Sr$_2$ZnAsP in No. 36 by HSE06 => computed minimum direct energy gap 1.25 eV, computed band gap including spin-orbit coupling 1.23 eV
Nb$_5$Mo in No. 65 by r²SCAN => average Bader volume of Nb 17.2 Å3, average Bader volume of Mo 19.2 Å3
La$_6$Ni$_6$P$_{17}$ in No. 217 by r²SCAN => ⟨q$_{Bader}$⟩(La) 1.68 e, ⟨q$_{Bader}$⟩(Ni) -0.05 e, ⟨q$_{Bader}$⟩(P) -0.58 e
WNi$_3$Rh in No. 11 by r²SCAN => average Bader volume of W 13.3 Å3, average Bader volume of Ni 10.9 Å3, average Bader volume of Rh 14.5 Å3